DFT results

Crystal & Space group & System & Method & Result \\
\hline
CdSiN$_2$ & I-42d & - & PBEsol & ε$_s$ 11 \\
ordered Cd$_{0.625}$Hg$_{0.375}$S & P3m1 & -1% (0001) biaxial strain & PET-MAD-S 1.6+D3(BJ) (machine-learned potential) & cell volume per atom 25 Å3/atom \\
SnGdO & P4/nmm & - & r²SCAN & cell volume per atom 21 Å3/atom \\
Ba2MgS2Br2 & I4/mmm & - & PET-OMat-S+D3(BJ) (machine-learned potential) & formation energy from the elements -2.2 eV atom⁻¹ \\